Calculated properties

With r2SCAN+rVV10, we obtain for the (20-1) facet of Mg9Sb4As2 [C2/m, no. 12] a VBM depth below vacuum of 3.8 eV. Calculations on the (110) facet of Ag3Sn2Ge3P6 [I-43m, no. 217] with r2SCAN yield a VBM depth below vacuum of 5.1 eV. Calculations on the (102) facet of LiZn2GaSe4 [I-42m, no. 121] with r2SCAN+rVV10 yield a VBM depth below vacuum of 6.0 eV. With r2SCAN, we obtain for the (0001) facet of CaBi2O6 [P-31m, no. 162] a VBM depth below vacuum of 6.3 eV. With r2SCAN, we obtain for the (211) facet of rubidium fluoride (RbF) [Pm-3m, no. 221] a VBM depth below vacuum of 5.8 eV. Calculations on the (11-20) facet of Mg3Mn2Ge2Te7 [P3m1, no. 156] with r2SCAN yield a VBM depth below vacuum of 5.1 eV. Calculations on the (010) facet of CuV8O20 [Amm2, no. 38] with r2SCAN yield a VBM depth below vacuum of 5.8 eV. With r2SCAN+rVV10, we obtain for the (010) facet of As2TeSeS [P21/c, no. 14] a VBM depth below vacuum of 5.5 eV.